Simulation summary

We ran DFT (r2SCAN) on ScAgAl in P63/mmc and found that its density of states at the Fermi level is 0.61 per eV per atom.

When Ti6GeN in R-3m is calculated with DFT (r2SCAN), the density of states at the Fermi level is 0.44 per eV per atom.

We ran DFT (r2SCAN) on ordered ScPtGe₀.₅Si₁.₅ in Cm, #8 and found that its density of states at the Fermi level is 0.25 per eV per atom.

We ran DFT (r2SCAN) on Sr₄PdZn in C2/c, #15 and found that its density of states at the Fermi level is 0.72 per eV per atom.

When Y3NiAg in C2/m is calculated with DFT (r2SCAN), the density of states at the Fermi level is 0.87 per eV per atom.

When NaPdNp₂Se₄ in Cmcm, #63 is calculated with DFT (r2SCAN), the density of states at the Fermi level is 0.43 per eV per atom.

We ran DFT (r2SCAN) on Au₂ZnAl₂ in Pmmn, #59 and found that its density of states at the Fermi level is 0.25 per eV per atom.

When Au₂CuIn in I-4m2, #119 is calculated with DFT (r2SCAN), the density of states at the Fermi level is 0.28 per eV per atom.